First-principles data

Formula, System, Theory, Remark, Spin-orbit correction to the Fermi level's depth below the valence band maximum of the undoped host with rigid bands at the same hole density [eV]
heavily carbon-doped GaAlAs2 (P-4m2) with 6.25% arsenic-site substitution (1.4×10²¹ cm⁻³), "ordered-alloy model, periodic arrangement of neutral dopant atoms, cell size and shape as in the undoped r2SCAN bulk", r2SCAN, not checked against measurements, 0.094